Simulation summary

monoclinic Bi2CuPdO6 [P21/c] by r2SCAN+U => average Bader volume of Bi 17.6 Å3, average Bader volume of Cu 9.5 Å3, average Bader volume of Pd 10.9 Å3, average Bader volume of O 11.9 Å3
monoclinic BiTeS [C2/m] by r2SCAN+rVV10 => electric field gradient (EFG) V_zz at sulfur nuclei 6.86 ×10²¹ V/m², S quadrupolar asymmetry parameter η_Q 0.47, modulus of the sulfur nuclear quadrupole coupling e²Qq/h 11.5 MHz, max. NQR freq. (S) 5.97 MHz
orthorhombic Ni4CdP3 [Imm2] by DFT (r2SCAN) => ε_1 at 633 nm -0.23, ε_2 at 633 nm 20
orthorhombic RbTl3Br4 [Cmmm] by r2SCAN+rVV10 => E above hull 29 meV/atom, crystal binding energy relative to isolated atoms 2.91 eV per atom, crystallographic density D_x 5.72 g/cm³, formation enthalpy with spin-orbit coupling -1.118 eV per atom
tetragonal SrGaAlTe4 [P4/nbm] by hybrid DFT (HSE06) => calculated direct band gap 1.56 eV, calculated energy gap including spin-orbit interaction 1.33 eV, calculated minimum vertical band gap in the presence of SOC 1.33 eV
Sc4CoNi2Pt [R-3m] by DFT (r2SCAN) => E_f -0.65 eV per atom
rhombohedral Ti2V2Mo3 [R-3m] by DFT (r2SCAN) => absorption cross section per unit volume of a small sphere in water from 400 to 700 nm 11 μm²/μm³, absorption cross section per unit volume of a small sphere in water from 700 to 1350 nm 4.2 μm²/μm³
triclinic Au2F5 [P-1] by r2SCAN shifted to the HSE06 gap => long-wavelength refractive index 2.19, ε_∞ 4.79, RI at 589 nm 2.63, optical anisotropy Δn in the long-wavelength limit 0.571, birefringence at 589 nm 0.926, direct-transition absorption onset at α = 1 × 10⁴ cm⁻¹ 1.78 eV